Task: estimate the r²SCAN+U result for V9O10 (P-1).
Answer: density 5.24 g/cm³ and energy above competing phases 9 meV/atom

Q: What does DFT-r2SCAN give for Cs2NaFe3As4 (Ibam)?
A: The density is 4.67 g/cm³, the energy above competing phases is 13 meV/atom and the cohesive energy is 3.21 eV/atom.

Q: What does DFT-r2SCAN give for omega-phase Ti?
A: The density is 4.67 g/cm³, the energy above competing phases is 6 meV/atom, the cohesive energy is 4.68 eV/atom and the states at Fermi level is 0.74 per eV per atom.
Measurements on Ti (P63/mmc) find a density of 4.5 g/cm³ (298 K). Measurements on Ti (hcp, P63/mmc) find a cohesive energy of 468.92 kJ/mol.

Q: What does r²SCAN+rVV10 give for marcasite-type MnSb₂ (Pnnm, No. 58)?
A: The density is 6.93 g/cm³, the energy above competing phases is 44 meV/atom, the cohesive energy is 3.13 eV/atom and the states at Fermi level is 0.36 per eV per atom.

Q: What does r²SCAN+rVV10 give for trigonal HfAs₂O₆F₂ (P-3, No. 147)?
A: The density is 4.62 g/cm³, the energy above competing phases is 45 meV/atom and the cohesive energy is 5.13 eV/atom.

Task: estimate the r²SCAN+D4 result for Si2H5O(OH) (P21).
Answer: density 1.39 g/cm³ and energy above competing phases 125 meV/atom

Q: What does r²SCAN+rVV10 give for monoclinic Cr₃Cs₂S₄ (Cm, No. 8)?
A: The density is 3.84 g/cm³ and the energy above competing phases is -14 meV/atom.

Task: estimate the DFT-r2SCAN result for rhombohedral TaBiAg₂O₆ (R-3, No. 148).
Answer: density 9.16 g/cm³, energy above competing phases 117 meV/atom and cohesive energy 4.68 eV/atom

Q: What does DFT-PBE give for orthorhombic ZrAg₂Cs₂Te₄ (C222, No. 21)?
A: The density is 5.21 g/cm³, the energy above competing phases is -58 meV/atom and the cohesive energy is 3.30 eV/atom.

Task: estimate the r²SCAN+rVV10 result for TlInBrCl (P21/m).
Answer: density 5.93 g/cm³, energy above competing phases 14 meV/atom and cohesive energy 2.92 eV/atom

Q: What does r²SCAN+rVV10 give for RaBa2Sb2 (P-3m1)?
A: The density is 5.49 g/cm³, the energy above competing phases is 11 meV/atom and the cohesive energy is 3.58 eV/atom.

Q: What does BEEF-vdW give for rhombohedral NaKCsSb (R3m, No. 160)?
A: The density is 3.04 g/cm³.

Q: What does r²SCAN+rVV10 give for monoclinic CrPSe₄ (C2/m, No. 12)?
A: The density is 4.70 g/cm³, the energy above competing phases is -40 meV/atom and the cohesive energy is 3.44 eV/atom.

Task: estimate the DFT-r2SCAN result for spinel Ti₂LiO₄ (Fd-3m, No. 227).
Answer: density 3.75 g/cm³, energy above competing phases -17 meV/atom, cohesive energy 6.29 eV/atom and states at Fermi level 0.28 per eV per atom

Task: estimate the DFT-r2SCAN result for trigonal CoNiSe₂ (P-3m1, No. 164) (nonmagnetic calculation).
Answer: density 7.71 g/cm³, cohesive energy 3.79 eV/atom and states at Fermi level 0.774 per eV per atom

Task: estimate the DFT-r2SCAN result for monoclinic MoMnNaN₃ (Cc, No. 9).
Answer: density 4.27 g/cm³ and cohesive energy 4.61 eV/atom

Q: What does r²SCAN+D4 give for triclinic MoO₄H₃ (P1, No. 1)?
A: The density is 3.52 g/cm³.

Q: What does DFT-r2SCAN give for La2Ni5H8 (P31m)?
A: The density is 6.27 g/cm³, the energy above competing phases is 82 meV/atom, the cohesive energy is 3.68 eV/atom and the states at Fermi level is 0.30 per eV per atom.

Task: estimate the r²SCAN+rVV10 result for Mn2PtGa2 (R-3m).
Answer: density 10.21 g/cm³, energy above competing phases 128 meV/atom, cohesive energy 4.19 eV/atom and states at Fermi level 0.33 per eV per atom

Task: estimate the DFT-PBE result for cubic Ba₃Sb (Pm-3m, No. 221).
Answer: density 5.27 g/cm³, energy above competing phases 175 meV/atom, cohesive energy 2.59 eV/atom and states at Fermi level 1.02 per eV per atom

Q: What does r²SCAN+U give for MnFe2O4 (R3m)?
A: The density is 4.96 g/cm³ and the energy above competing phases is 30 meV/atom.
When MnFe2O4 (Fd-3m) is measured, the density is 4.75 g/cm³.

Q: What does DFT-r2SCAN give for β-AlGaO₃?
A: The density is 4.80 g/cm³ and the cohesive energy is 5.66 eV/atom.

Q: What does DFT-r2SCAN give for LiMnF4 (P21/c)?
A: The density is 3.51 g/cm³, the energy above competing phases is -15 meV/atom and the cohesive energy is 4.37 eV/atom.

Task: estimate the r²SCAN+rVV10 result for K2PdI6 (I4/mmm).
Answer: density 4.69 g/cm³ and cohesive energy 2.49 eV/atom

Q: What does r²SCAN+U give for Cs2CrVCl6 (P42/mcm)?
A: The density is 3.67 g/cm³ and the energy above competing phases is 59 meV/atom.

Q: What does LAK give for trigonal ZnMg₂P₂ (P3m1, No. 156)?
A: The density is 3.16 g/cm³ and the energy above competing phases is 40 meV/atom.

Task: estimate the DFT-r2SCAN result for tetragonal CrMnRb₂O₄ (I-4, No. 82).
Answer: density 4.18 g/cm³, energy above competing phases 39 meV/atom and cohesive energy 4.43 eV/atom

Task: estimate the DFT-r2SCAN result for orthorhombic Mn₃KO₆ (Cmcm, No. 63).
Answer: density 3.58 g/cm³, energy above competing phases 5 meV/atom and cohesive energy 4.84 eV/atom

Q: What does r²SCAN+U give for monoclinic Fe₂LiNaO₄ (Cm, No. 8)?
A: The density is 4.33 g/cm³ and the energy above competing phases is 42 meV/atom.

Q: What does r²SCAN+U give for tetragonal WCrSr₂O₆ (I4/mmm, No. 139)?
A: The density is 6.92 g/cm³.

Task: estimate the r²SCAN+D4 result for GaI3 (R-3).
Answer: density 5.17 g/cm³ and energy above competing phases 113 meV/atom
When GaI3 (monoclinic, P21/c) is measured, the density is 4.5 g/cm³ (298 K).

Task: estimate the DFT-PBE result for rhombohedral Cr₂Cs₃Br₉ (R3m, No. 160).
Answer: density 4.00 g/cm³, energy above competing phases 10 meV/atom and cohesive energy 2.91 eV/atom